When P at the Σ7 (321)[-111] symmetric tilt grain boundary in fcc Ir (substituting for Ir, 3.62 solute atoms per nm²) is calculated with DFT-r2SCAN (remark: the solute changed the boundary's structure), the nearest-neighbor P-Ir distance (shortest) is 2.33 Å, the Bader-analysis charge state of the phosphorus solute (negative = electrons gained) is 0.25 e and the solute-induced expansion normal to the boundary (relative to the clean boundary) is 0.00 Å.